{"compound": "indium bismuthide (001) [P4/nmm] on an YNi2(100) [Fd-3m] substrate, coincidence cell 3", "method": "r2SCAN+rVV10", "W_sep [J m-2]": 2.06, "shortest interatomic distance across the interface [angstrom]": 2.60, "ΔΦ (film relative to the substrate) [eV]": 1.85}
{"compound": "Ba2ZnN2(001) [I4/mmm] on a strontium zirconate (010) [Pnma] substrate", "method": "r2SCAN+rVV10", "W_sep [J m-2]": 2.81, "shortest interatomic distance across the interface [angstrom]": 2.20, "interface dipole (ID) [eV]": -2.83}